Calculations on Au$_8$Pd$_3$ (C2/m) with DFT (r2SCAN) yield a permittivity at 633 nm (ε1) of -7.1 and a permittivity at 633 nm (ε2) of 14.

With DFT (r2SCAN), we obtain for ErNaO$_6$Si$_2$ (C2/c) a distance to the next valence band of 0.10 eV.

With r²SCAN+rVV10, we obtain for MgS$_4$Y$_8$ (I4/m) an absorption of a small sphere in water (400 to 700 nm) of 26 μm²/μm³ and an absorption of a small sphere in water (700 to 1350 nm) of 9.1 μm²/μm³.

With DFT (r2SCAN), we obtain for B$_2$GdN$_2$Rh$_2$Yb (P4mm) a states at the Fermi level of 0.67 per eV per atom.

With DFT (r2SCAN), we obtain for Au$_3$Cr$_2$Pd$_4$ (C2/m) a sizes of spin moments (with spin-orbit coupling, Cr) of 3.56 μB.

Calculations on RhZnZr$_2$ (Amm2) with DFT (r2SCAN) yield a reflectance (450 nm) of 47 %, a reflectance (550 nm) of 55 %, a reflectance (633 nm) of 59 % and a reflectance (650 nm) of 60 %.

Calculations on LaFe3 (R-3m) with DFT (r2SCAN) (remark: metallic, and in good metals electrons carry most of the heat) yield a bulk over shear modulus of 2.39, a longitudinal sound speed of 4.13 km/s, a transverse sound speed of 2.14 km/s, a mean sound speed of 2.40 km/s, a Debye temperature of 278 K and a minimum lattice thermal conductivity of 0.71 W/(m K).

With r²SCAN+U, we obtain for CsCoPuCl6 (C2) a sizes of spin moments (with spin-orbit coupling, Co) of 2.69 μB, a sizes of spin moments (with spin-orbit coupling, Pu) of 4.55 μB and a net spin moment (with spin-orbit coupling) of 1.86 μB per formula unit.

With hybrid DFT (HSE06), we obtain for La$_2$SnTe$_5$ (Pbam) a calculated band gap of 0.00 eV.

With DFT (r2SCAN), we obtain for CoIr$_5$V$_2$ (Pbam) a sizes of spin moments (with spin-orbit coupling, Co) of 1.29 μB.

With DFT (r2SCAN), we obtain for Hf$_2$In$_3$Ti$_3$ (Immm) a shear modulus of 54.2 GPa, a Young's modulus of 138 GPa, a Poisson ratio of 0.27, a density of 8.76 g/cm³, a hydrostatic bulk modulus of 102 GPa and a universal anisotropy index of 1.1.

With DFT (r2SCAN), we obtain for CaAgAuSi2 (I-4m2) (remark: metallic, and in good metals electrons carry most of the heat) a bulk over shear modulus of 2.13, a longitudinal sound speed of 4.69 km/s, a transverse sound speed of 2.52 km/s, a mean sound speed of 2.81 km/s, a Debye temperature of 315 K and a minimum lattice thermal conductivity of 0.76 W/(m K).

With hybrid DFT (HSE06), we obtain for Cl$_6$CrTlV (P-31c) a calculated least direct gap of 1.85 eV and a calculated band gap with spin-orbit coupling of 1.78 eV.

With DFT (r2SCAN), we obtain for Al$_3$Hf$_3$Ni$_2$Pd (P-62m) a unscreened plasma energy of free electrons of 2.98 eV, a least unscreened plasma energy over polarisations of 1.13 eV, a lowest plasmon of 16.78 eV, a sunlight absorbed by an opaque piece of 43 %, a daylight through a 10 nm film of 15 % and a width of hyperbolic range of 0.33 eV.

With DFT (r2SCAN), we obtain for PbEuCu2F8 (I422) a nearest neighbours (Cu–F) of 1.94 Å, a nearest neighbours (Eu–F) of 2.40 Å and a nearest neighbours (Pb–F) of 2.53 Å.

Calculations on AlPt$_2$SiY (P4/nmm) with DFT (r2SCAN) yield an electrons per atom (filled shells, Si 3p) of 2.9 and a band centre from the Fermi level (filled shells, Si 3p) of -4.34 eV.

With r²SCAN+U, we obtain for F$_6$MnSn (P312) a mean spins with what they induce (Mn) of 5 μB.

With DFT (r2SCAN), we obtain for NbRhZn$_2$ (F-43m) an interband ε2 (0.5 eV) of 0.16, an interband ε2 (0.75 eV) of 8.4, an interband ε2 (1 eV) of 20, an interband ε2 (1.25 eV) of 20, an interband ε2 (1.5 eV) of 26 and an interband ε2 (2 eV) of 53.

Calculations on BNi$_2$RhSc (P4/mmm) with DFT (r2SCAN) yield a nearest neighbours (Ni–B) of 1.95 Å, a nearest neighbours (Rh–B) of 2.03 Å and a nearest neighbours (Sc–Rh) of 2.76 Å.

Calculations on Ca2Zn3Al5 (P-4m2) with DFT (r2SCAN) yield a states at the Fermi level of 0.27 per eV per atom.

With DFT (r2SCAN), we obtain for GaRhV (P6$_3$/mmc) a field gradient Vzz (Ga) of 2.32 ×10²¹ V/m², a field gradient's asymmetry (Ga) of 0.00, a quadrupole coupling size (Ga) of 9.58 MHz and a highest NQR line (Ga) of 4.79 MHz.

Calculations on Pd$_6$PtTi$_2$ (C2/m) with DFT (r2SCAN) yield an interband ε2 (0.5 eV) of 53, an interband ε2 (0.75 eV) of 51, an interband ε2 (1 eV) of 43, an interband ε2 (1.25 eV) of 36, an interband ε2 (1.5 eV) of 35 and an interband ε2 (2 eV) of 40.

With DFT (r2SCAN), we obtain for GeLa$_2$Ni$_4$P$_3$ (P4mm) an absorption of a small sphere in water (400 to 700 nm) of 19 μm²/μm³ and an absorption of a small sphere in water (700 to 1350 nm) of 6.4 μm²/μm³.

With DFT (r2SCAN), we obtain for AgLi$_2$Sb (F-43m) a bulk over shear modulus of 2.08, a longitudinal sound speed of 3.84 km/s, a transverse sound speed of 2.08 km/s, a mean sound speed of 2.32 km/s, a Debye temperature of 263 K and a minimum lattice thermal conductivity of 0.65 W/(m K).